{"formula": "Ti6C5Se", "sg": "C2/m", "xc": "mBEEF", "remark": "doubtful: it includes the strain energy of another functional's geometry", "formation energy from the elements [eV/atom]": -0.84}
{"formula": "Ca2Pt2Zn", "sg": "Immm", "xc": "DFT-PBEsol", "formation energy from the elements [eV/atom]": -0.84}
{"formula": "AgCu2AsSO3", "sg": "Cm", "xc": "MACE-MPA-0 (machine-learned potential)", "formation energy from the elements [eV/atom]": -0.64}
{"formula": "Ag6AsPSe8", "sg": "Pm", "xc": "DFT (r2SCAN)", "formation energy from the elements [eV/atom]": -0.14}
{"formula": "CdMgS2", "sg": "I-42d", "xc": "SCAN", "remark": "doubtful: it includes the strain energy of another functional's geometry", "formation energy from the elements [eV/atom]": -1.25}
{"formula": "HfZr2Pt4Ge4", "sg": "Immm", "xc": "hybrid DFT (HSE06)", "formation energy from the elements [eV/atom]": -0.93}
{"formula": "Hg2Mg3Te5", "sg": "R3m", "xc": "DFT (r2SCAN)", "formation energy from the elements [eV/atom]": -0.70}
{"formula": "AuAlS2", "sg": "I-42d", "xc": "RPA@r2SCAN", "formation energy from the elements [eV/atom]": -0.80}
{"formula": "Sc4AsTe4", "sg": "I4/m", "xc": "DFT (LDA)", "remark": "doubtful: it includes the strain energy of another functional's geometry", "formation energy from the elements [eV/atom]": -1.21}
{"formula": "LaHgGa", "sg": "P63/mmc", "xc": "hybrid DFT (HSE06)", "remark": "doubtful: it includes the strain energy of another functional's geometry", "formation energy from the elements [eV/atom]": -0.65}
{"formula": "SiC", "sg": "P3m1", "xc": "PET-OMat-S (machine-learned potential)", "formation energy from the elements [eV/atom]": 0.49, "observed": "SiC (3C, F-43m): formation enthalpy = -62.7 kJ/mol, or -0.325 eV/atom (298 K)"}
{"formula": "BaRuN3", "sg": "Pmc21", "xc": "PET-OMat-S (machine-learned potential)", "formation energy from the elements [eV/atom]": -0.32}